## gallium(III) nitride (GaN), Mn$_{Ga}$–As$_{N}$ pair, charge -1, spin 5/2, about C3v symmetry, nucleus: Mn with 3 N at 2.05 Å and 1 As at 2.35 Å, part of the defect and with the most spin
HSE06 results
Voronoi atomic spin population ρ: 4.467 electrons
s-projected spin magnetization within the atom's PAW sphere: 0.031 electrons
local p-channel spin population (PAW-sphere projection): 0.070 electrons
d-orbital spin population in the atom's PAW sphere: 4.211 electrons

## RuO$_{4}$ on the hydroxylated (001) facet of monoclinic-phase HfO$_{2}$ bearing 7.6 bridging OH nm⁻², undissociated, 0.95 molecules/nm²
r2SCAN+rVV10 results
E$_{def}$,surf: 0.20 eV
distortion energy of the adsorbate, E$_{dist}$,ads: 0.21 eV
adsorbate-surface interaction energy E$_{int}$ at the adsorbed geometry: -1.17 eV
nonlocal vdW term of the adsorption energy: -0.35 eV
ΔZPE_ads: 0.03 eV
highest normal-mode wavenumber of the adsorbate in the harmonic approximation: 976 1/cm

## polar o-HfO$_{2}$ with 6.25% of the cations replaced by Nd and 1.56% of the O sites left vacant as compensation, lattice-matched to the polar phase's (111) plane under -2% biaxial strain, own minimum-energy orientation, cation disorder from a single Hf$_{30}$Nd$_{2}$O$_{63}$ SQS
LDA results
remark: not checked against measurements
energy relative to the polar o-phase (Pca2_1) film: -0.9 meV per formula unit

## electron-impact ion-pair formation from gas-phase PH$_{2}$(NiPr$_{2}$) yielding PH$_{2}$⁻ and rearranged NiPr$_{2}$⁺
CCSD(T)//ωB97X-D3(BJ) results
remark: not checked against measurements
E$_{th}$ (thermochemical, 0 K): 6.18 eV

## clean Ru(0001) surface, one impact of a neutral 5 eV H atom, incidence along the surface normal, lateral distance 0.77 Å to an Ru at the top and 1.30 Å to an Ru 2.0 Å below the top, slab temperature 0 K, at peak projectile force
PBEsol on r2SCAN geometries results
remark: not checked against measurements; one trajectory, not a mean; leaves out the loss to the electrons, which may be larger
potential energy change ΔE$_{pot}$ from the resting slab and far-off projectile: 2.00 eV

## gaseous OsS2, name: osmium disulfide
G0W0@ωB97X-D3(BJ)//ωB97X-D3(BJ) results
remark: not checked against measurements
ionization energy of occupied level 1, counted from the highest, degenerate levels grouped: 8.8 eV
ionization energy of occupied level 2, counted from the highest, degenerate levels grouped: 8.9 eV
ionization energy of occupied level 3, counted from the highest, degenerate levels grouped: 9.2 eV
ionization energy of occupied level 4, counted from the highest, degenerate levels grouped: 9.5 eV
ionization energy of occupied level 5, counted from the highest, degenerate levels grouped: 10.0 eV
ionization energy of occupied level 6, counted from the highest, degenerate levels grouped: 10.5 eV

## m-zirconium oxide, H$_{i}$–Ta$_{Zr}$ pair, charge +1, spin 1/2, about C1 symmetry, nucleus: H with 1 O at 0.98 Å and 1 Ta at 2.36 Å, part of the defect, 2.36 Å from the atom with the most spin
HSE06 results
remark: this charge is never the stable one
¹H HFC A$_{xx}$ (principal value of smallest magnitude): 14.4 MHz
¹H principal hyperfine coupling constant (intermediate in magnitude): 15.2 MHz
¹H HFC A$_{zz}$ (principal value of largest magnitude): 28.8 MHz

## platinum dialuminide (PtAl$_{2}$) (Fm$\bar{3}$m, no. 225), solute Ca atoms, rich limits from the elemental reference phases or the onset of spontaneous vacancy formation, neglecting secondary compound phases
r2SCAN results
remark: this method missed its lab check
equilibrium E$_{a}$ for Al-vacancy-assisted diffusion from the ground-state site, Pt-rich: 1.39 eV
activation energy for Al-vacancy-mediated diffusion at equilibrium under Al-rich conditions, referenced to the most stable site: 3.06 eV

## diamond (carbon), S$_{C}$–N$_{C}$ pair, charge 0, spin 1/2, about Cs symmetry, nucleus: S with 3 C at 1.67 to 1.77 Å, part of the defect and with the most spin
HSE06 results
remark: this charge is never the stable one; the isotropic part lacks core polarization
³³S HFC tensor principal component (smallest in magnitude): -14.2 MHz
intermediate-magnitude principal value of the ³³S hyperfine tensor: -19.9 MHz
largest-magnitude principal value of the ³³S hyperfine tensor: 49.9 MHz

## missing O atom with N added, near the boundary of amorphous Al$_{2}$O$_{3}$ on amorphous InGaZnO$_{4}$, d$_{int}$ = 1.4 Å (in a-Al$_{2}$O$_{3}$, from interface #2)
HSE06 results
remark: one site in one model; one charge is only metastable; the passivant doesn't stay bonded at the defect; includes a wider rearrangement of the stack; an unsure charge correction; this method missed its lab check
E(+4/+3) − E$_{V}$, with E$_{V}$ of amorphous InGaZnO$_{4}$: 2.99 eV

## H$_{2}$(ads) → 2 H(ads) on the Ir(111) surface with a preadsorbed Me-amd coverage of 2.5 nm⁻², 1.61 nm² cell, Me-amd: N,N'-dimethylacetamidinate
harmonic transition-state theory on r2SCAN+rVV10//rev-vdW-DF2 results
remark: the same calculation in rev-vdW-DF2 missed its lab check on clean surfaces' barriers; the saddle is mainly another motion than the bond's breaking
log10 of the forward rate constant in s⁻¹ at 200 °C: 10.3
log10 of the forward rate constant in s⁻¹ at 300 °C: 10.6
log10 of the forward rate constant in s⁻¹ at 400 °C: 10.9
log10 of the reverse rate constant in s⁻¹ at 300 °C, per site at unit coverages: 2.7
decadic logarithm of the reactive sticking coefficient at 300 °C in the absence of blocking by the layer: -2.0

## hydrogenated amorphous SiC with 42 atomic percent hydrogen (simulated as Si$_{40}$C$_{44}$H$_{60}$), reaction Si-H + H2S → Si-SH + H2 of one molecule with one Si-H bond, at one 1.49 Å bond picked for a low product, with the attacked Si bonded to 1 H and 3 C, and the leaving H to 1 Si, with the molecule beside it, before it reacts
r2SCAN+rVV10 results
remark: the glass is a bond-switching model
leaving-group distance d(Si–H_lg) at the attacked Si: 1.47 Å
d(Si–S) between the attacked atom and the S from the molecule: 3.49 Å
separation between the incoming molecule's S and the transferred H: 1.35 Å
H···H separation (leaving atom to transferred atom): 2.36 Å

## a-Ga-Zn-O (cation ratio Ga:Zn = 1:5), Zn atom (bonded to 4 O at 1.91 to 2.10 Å), pristine, quenched model 6
HSE06 on r2SCAN geometries results
remark: such values missed their lab check; a learned potential made the glass
QCC C_Q for Zn-67: 19.4 MHz

## h-boron nitride, C$_{N}$, N↑ − N↓ equivalent to 0 μB at q = +1 and 1 μB at q = 0
HISS results
remark: such barriers missed their lab check, and real ones can be far lower
classical barrier for hole capture at charge state 0 (configuration-coordinate diagram): 0.01 eV
non-radiative hole-capture barrier by Marcus theory, starting from charge state 0: 0.01 eV

## one Br atom on free-standing graphene with a divacancy whose 4 rim atoms are replaced by N and O in turn
transition-state theory on HSE06-D3(BJ) on r2SCAN+rVV10 geometries results
remark: not checked against measurements; bonds of the sheet break open; the atom probably desorbs more easily than it passes; rough, by a factor of ten or more; no tunnelling
log10 of the hopping rate in 1/s over the barrier through the sheet, from the landing position at 25 °C: -43.0
log10 of the hopping rate in 1/s over the barrier through the sheet, from the landing position at 400 °C: -12.8

## clean Cu(100), reaction MoCl5 → MoCl4* + Cl* (dissociative adsorption), surface supercell of 1.01 nm²
r2SCAN+rVV10 results
remark: not checked against measurements
binding energy before reaction (negative if bound): -4.45 eV
energy of reaction, from isolated reactants to product: -4.91 eV

## InAl3As4 (P-43m), C on Al's site, an ordered alloy
r2SCAN with HSE06 band edges results
remark: this method missed its lab check on levels
E$_{ZPL}$ (hole capture, initial charge 0): 1.24 eV
Franck–Condon relaxation energy on hole trapping by the 0 charge state: 0.15 eV
mean phonon energy E$_{ph}$ for capture of a hole by the 0 charge state: 31 meV
Huang–Rhys factor S (lower bound, hole capture, q = 0): 4.9
classical activation barrier to radiationless hole capture at a centre of charge 0: 1.95 eV
emission FWHM at 300 K for hole capture in charge state 0: 0.22 eV

## O_i defect in amorphous In-Ga-Zn oxide, cation ratio In:Ga:Zn = 1:2:1, at a site where it rests at charge 0 as a peroxide ion, with O bonded to Ga at 1.91 Å, Zn at 1.94 Å, and O bonded to Ga at 1.87 Å, Fermi level at the conduction band minimum, against ½O2
HISS results
remark: a learned potential made the glass; not checked against measurements, and a related check on crystals missed; one site in one model; includes a lasting rearrangement of the glass
formation energy in charge state -2: -2.44 eV

## GaF$_{3}$(01$\bar{1}$2) at its fivefold site, reaction GaBr* + F* + HBr(g) → GaBr2* + HF(g) at a top Ga atom (originally bonded to 5 F), cell area 2.01 nm²
rev-vdW-DF2//r2SCAN+rVV10 results
remark: not checked against measurements; a state may be metastable
ΔE of ligand uptake: 0.14 eV

## Si$_{28}$B$_{6}$P$_{4}$O$_{75}$ model of BPSG with three B and two P for every 14 Si, reaction P=O + H2 → P(H)-OH of one molecule with one P=O bond, at one 1.46 Å bond picked as typical, with the attacked P bonded to 4 O, and the double bond's O to 1 P
transition-state theory on r2SCAN+rVV10 results
remark: not checked against measurements; the glass is a bond-switching model; no tunnelling or back reaction
log₁₀(k$_{0}$/s⁻¹) at 900 °C, with the zero-point term absorbed into the prefactor k$_{0}$: 10.6

## hydrogen interstitial (H_i) in amorphous In-Ti oxide with In:Ti = 5:1, charge -1, as a hydroxyl whose O is bonded to Ti at 2.19 Å, In at 2.19 Å, In at 2.49 Å, In at 2.58 Å, with the next O 1.79 Å from H
r2SCAN results
remark: a learned potential made the glass; this method's wavenumbers just missed their lab check
harmonic ν(O-H): 3515 1/cm
O-H bond length: 0.976 Å
net Bader charge of H: 0.58 e

## amorphous InGaZnO4 (cooled at 270 K/ps), O vacancy holding one H (charge 0; with one electron trapped on metals)
r2SCAN results
remark: not checked against measurements; a learned potential made the glass; such forms are almost never the stable ones; some sites may ionize in a larger cell; some sites aren't minima in HSE06; some sites have a separate and much higher structure than the next lower charge's
rms width of the whole ESR spectrum from In, Ga and H hyperfine splittings (mean of 21 sites): 430.8 mT
SD of the complete ESR hyperfine pattern from In, Ga and H (minimum of 21 sites): 70.1 mT
σ of the entire EPR pattern (In, Ga and H hfs), max of 21 sites: 729.2 mT
site-to-site scatter (1σ, 21 sites) in the standard deviation of the entire EPR pattern arising from In, Ga and H hyperfine interactions: 218.8 mT

## hydroxylated wz-ZnO(0001) (5.6 μ-OH nm⁻²), C atom (bonded to 3 H and Si; one of 2 alike) of intact adsorbed SiMe2(NMe2)2, adsorption density 0.92 nm⁻²
r2SCAN+rVV10 results
remark: the slab has an unscreened polarization field; a bond of the surface opens
C-H bond length (min): 1.09 Å
maximum bond distance r$_{max}$(C–H): 1.10 Å
C-Si bond distance: 1.95 Å
height relative to the topmost heavy atom of the surface before adsorption: 3.1 Å

## aqueous-phase reaction of F⁻ with GeH$_{2}$(SiH$_{3}$)-H (SiGe cluster model) that breaks the Ge-H bond, extra explicit H2O: 3, etchant: 1 mol/L, pathway: direct, no adduct
r2SCAN-D4/SMD//B3LYP-D4 results
remark: this method missed its lab check
Gibbs energy of the transition state relative to the separated reactants (Ge-F forms, Ge-O forms, Ge-H breaks and H transfer, 25 °C): 151.9 kJ/mol

## anatase titania, Ti-site vanadium, N↑ − N↓ equivalent to 1 μB at q = +2 and 0 μB at q = +1
HSE06 results
remark: the same atoms are lower as another defect; from an extrapolated curve; such barriers missed their lab check, and real ones can be far lower
Marcus barrier for electron capture in charge state +2: 0.53 eV

## SiCl$_{3}$(ads) → SiCl$_{2}$(ads) + Cl(ads) on Ni-terminated δ-Ni$_{2}$Si(100) (axes b < a < c), Si-precovered at 13.4 nm⁻², A = 1.05 nm²
harmonic transition-state theory on r2SCAN+rVV10//rev-vdW-DF2 results
remark: the same calculation in rev-vdW-DF2 missed its lab check on clean surfaces' barriers; the surface itself rearranges; the layer rearranges into a higher form than its reference, and a lower one may exist; the barrier may be too high, as the path starts above the reactants' lowest state; the saddle has no imaginary mode on a rigid slab
log10 of the reverse rate constant in s⁻¹ at 300 °C, per site at unit coverages: -2.9

## near-interface Si dangling bond backed by three O, SiO$_{2}$ on Si$_{0.5}$Ge$_{0.5}$(001) strained to Si, 3.6 Å into the amorphous SiO2 from interface 2, total charge 0, reaction: Si-F + H2O → Si-OH + HF
r2SCAN + transition-state theory with a kT/h prefactor results
remark: one path at one site in one model; the products have a lower arrangement; not checked against measurements
base-10 logarithm of the reverse rate constant (s⁻¹) including zero-point energy at 125 °C: 6.3
base-10 logarithm of the reverse rate constant (s⁻¹) including zero-point energy at 400 °C: 9.3

## the reaction Al(C2H5)3* + ZrCpCl3* → Al(C2H5)3Cl* + ZrCpCl2* on Al-terminated D023-ZrAl3(110)
r2SCAN+rVV10//rev-vdW-DF2 results
remark: this method puts whole depositions too far uphill
surface reaction energy ΔE, each adsorbate in its own cell: 0.06 eV

## 2H-MoS2 (P63/mmc) with Sn on 4.17% of the Mo sites (7.7×10²⁰ cm⁻³), bulk layered crystal, periodic array of neutral dopants, at the undoped r2SCAN+rVV10 lattice, site symmetry mm2, no spin-orbit coupling
HSE06 on r2SCAN+rVV10 geometries results
remark: not checked against measurements; another form is close in energy, and other methods may prefer it
shift on doping of the fourth-lowest level into which the conduction band edge splits (majority spin): -0.056 eV
spectral weight of the fourth-lowest level into which the conduction band edge splits (majority spin): 14 %
shift on doping of the fifth-lowest level into which the conduction band edge splits (majority spin): -0.001 eV
spectral weight of the fifth-lowest level into which the conduction band edge splits (majority spin): 16 %
shift on doping of the sixth-lowest level into which the conduction band edge splits (majority spin): 0.135 eV
spectral weight of the sixth-lowest level into which the conduction band edge splits (majority spin): 21 %

## interfacial diffusion of Si at the Ru(0001)/TiN(111) coincidence interface with Ti-terminated TiN, 16:13 surface unit cells, twist angle 13.9°, in-plane strain in TiN of 0.3% and 0.3%
PBEsol results
remark: the same calculation in r2SCAN missed its lab check; an idealized interface
E$_{m}$(Si_Ru–V_Ru) along [2$\bar{1}$$\bar{1}$0]: 2.14 eV
E$_{m}$(Si_Ru–V_Ru) along [01$\bar{1}$0]: 2.14 eV

## Ni3Al (Pm-3m), randomly placed Ni vacancies, 2.9 per 100 lattice sites, or 4% of the Ni sites, begun with parallel moments, atoms at rest, averaged over directions, two spin channels in parallel
r2SCAN + Kubo-Greenwood on PBEsol geometries results
remark: the extrapolation to zero broadening is over 20% unsure; spin mixing could raise it; spin-orbit coupling, which is left out, would probably raise it; any ferromagnetism of this host is weak, and may not be real; this functional tends to overestimate metals' moments
ρ$_{res}$: 22.3 μΩ-cm
residual resistivity per unit defect concentration: 7.7 μΩ cm per % of sites

## α-cristobalite SiO2(101) with 4.9 single silanols per nm², band of the O-H stretch of OH bonded to Hf (the highest in wavenumber of 3 such; one mode per cell) at the reacting site before the step Hf-O-H* + Hf(NMe2)4 → Hf-O-Hf(NMe2)3* + HNMe2 (earlier: HfCl4 binds at O-H and loses Cl as HCl, then H2O replaces the grafted group's Cl with OH, releasing HCl (three times)), 1.6 nm² cell
r2SCAN+rVV10 results
average length of the bonds undergoing the stretching vibration: 0.954 Å
longitudinal Cartesian force constant between the bonded atoms: 53.3 eV/Å²